DFT results

| crystal | case | theory | remark | lg(r/s⁻¹) per free surface site, gas → TS, 1 Torr, 100 °C | lg(r/s⁻¹) per free surface site, gas → TS, 1 Torr, 200 °C | lg(r/s⁻¹) per free surface site, gas → TS, 1 Torr, 300 °C | lg(r/s⁻¹) per free surface site, gas → TS, 1 Torr, 400 °C |
|---|---|---|---|---|---|---|---|
| silanol-terminated SiO2(101) in the α-cristobalite structure, α_OH = 4.9 OH/nm² (single silanols only) | reaction O-GeH3* + O3 → O-GeH2(OOOH)* (oxidant's insertion; following O-H* + Ge2H6 → O-GeH3* + GeH4; the grafted Ge is bonded to one O of the surface; GeH3 = germyl), 1.63 nm² cell | transition-state theory on RPBE//r2SCAN+rVV10 | not checked against measurements; one determinant describes ozone poorly | -3.1 | -2.1 | -1.5 | -1.0 |